Calculated properties

## Hf3ZrN(001) surface (Cm)
r²SCAN results
remark: on the first side of (001), with the saddle 0.34 eV below the gas
r2SCAN E_act for surface dissociation of H2 (gas-phase initial state): 0 eV